Calculated properties

Within HSE06 on r2SCAN geometries, an O atom (bonded to 3 In at 2.08 to 2.11 Å) in amorphous indium gallium zinc oxide with an atomic ratio of In:Ga:Zn = 2:1:2 (defect-free, melt-quenched sample 2) (remark: such values missed their lab check; a learned potential made the glass; the sign means little, as η is near 1) is found to have a ¹⁷O quadrupolar coupling constant C_Q of -4.00 MHz.